| Compound | Method | Distance to the nearest Ta atom (at the easiest hop's saddle) [Å] | Height above the clean surface's outermost atom (at the easiest hop's saddle) [Å] | Bader charge (at the easiest hop's saddle) [e] | Magnitude of its Hirshfeld spin moment (at the easiest hop's saddle) [μB] |
|---|---|---|---|---|---|
| single Ru atom adsorbed on Ta(110) at a biaxial strain of −1.5% | r2SCAN+rVV10 | 2.37 | 1.78 | -0.90 | 0.00 |